Task: estimate the LDA result for Pt3Au in Cmmm.
Answer: DOS within ~0.4 eV of EF 1.191 states/eV per atom

Q: What does HISS give for Mo3Hf2Si in #194?
A: The DOS within ~0.4 eV of EF is 0.566 states/eV per atom.

Q: What does v2-sregTM give for an Ag atom occupying a Mg lattice site in spinel VMg2O4 (substitution level 1/8)?
A: The DOS within ~0.4 eV of EF is 0.291 states/eV per atom, the spin polarization near EF is 98.59 %, the total spin magnetic moment of the cell is 3 Bohr magnetons and the largest atomic spin magnetic moment is 0.890 Bohr magnetons.

Task: estimate the HSEsol result for a neutral W-on-Ta antisite (site 2 of 3) in Mo3W2Ta3P8 in #6 (32 atoms per supercell).
Answer: DOS within ~0.4 eV of EF 0.340 states/eV per atom